DFT results

Al2CoNiRh2Ti2 [Cmmm, orthorhombic] was studied in DFT-LDA (remark: doubtful: it includes the strain energy of another functional's geometry), where its mixing energy relative to Rh2CoNiAl4 and Rh2CoNiTi4 in the P4/mmm structure equals -33.26 meV per atom.